Simulation summary

With r²SCAN+rVV10, we obtain for Ni_5/CoSi₂(111) (bare, Si-Co-Si-terminated) (lowest-energy structure lying parallel to the surface) (remark: the flat form isn't level) a minimum Ni-Ni interatomic distance in the cluster of 2.43 angstrom, a d_min to surface Si of 2.23 angstrom, a qB(cluster) of -1.12 e, a net spin magnetisation of the cluster by Hirshfeld partitioning of 1.3 μB and an adhesion energy relative to the free cluster frozen in its supported geometry (positive = bound) of 17.95 eV.
With r²SCAN+rVV10, we obtain for a 5-atom Ni cluster on the β-Si₃N₄(101̄0) surface terminated by 4.5 NH₂ and 4.5 NH per nm² (lowest-energy structure lying parallel to the surface) (remark: the flat form isn't level) a minimum Ni-Ni interatomic distance in the cluster of 2.22 angstrom, a d_min to surface N of 1.96 angstrom, a qB(cluster) of -0.09 e, a net spin magnetisation of the cluster by Hirshfeld partitioning of 4.2 μB and an adhesion energy relative to the free cluster frozen in its supported geometry (positive = bound) of 3.86 eV.